BaSrSi(100) slab (Pnma, No. 62), d_slab = 12.6 Å; DFT-HSE06; calculated E_gap 0.40 eV
Mg4ZnSn3 (P4/mmm), (110) surface, 11.3 Å film; HISS; calculated E_gap 0.00 eV
CaNiO3 (I4/mcm), (100) surface, 5.0 Å film; DFT-PBEsol; calculated E_gap 0.00 eV
ordered PbSe0.75Te0.25(100) slab (Imm2, No. 44), d_slab = 15.5 Å; DFT-HSE06; calculated E_gap 0.76 eV
PbSnTe2 (P4/mmm, No. 123); DFT-HSE06; calculated E_gap 0.47 eV
RuGaO4, (001)-oriented film, approximately 8 Å in thickness, {101}-oriented in the parent tetragonal frame, sulfur in place of the outermost oxygen; DFT-PBEsol; calculated E_gap 0.00 eV
Ba2Pd6SiAs (R-3m); v2-sregTM; calculated E_gap 0.00 eV
ordered Mg0.5Cd0.5Te (Fdd2, No. 43); M05; calculated E_gap 3.49 eV